Computed values

| Crystal | Space group | Functional | Electron band mass [m_0] |
|---|---|---|---|
| Tl2NiO4 | Ima2, no. 46 | r2SCAN+U | 0.14 |
| KMoOCl4 | P21/c, no. 14 | r2SCAN+U+rVV10 | 13.00 |
| Cs2KMg2Br7 | I4/mmm | r2SCAN+rVV10 | 0.44 |
| Sc2(SO4)3 | R-3c, no. 167 | r2SCAN | 9.20 |
| K2PuAs2O6 | C2/m | r2SCAN | 6.40 |
| K3ScS3 | C2/m, no. 12 | r2SCAN+rVV10 | 2.30 |
| LuFeH5 | Cmcm | r2SCAN | 1.80 |
| Cs3U2SCl10 | I4/mmm, no. 139 | r2SCAN+U | 9.70 |
| ZrAl8C7 | R-3m, no. 166 | HSE06 + spin-orbit coupling | 0.42 |
| LaAgAsF | P4/nmm | r2SCAN | 0.16 |
| C17H14BrFO2S | P-1, no. 2 | r2SCAN+rVV10 | 4.10 |
| Rb2NiPd3F12 | C2, no. 5 | r2SCAN+U | 9.40 |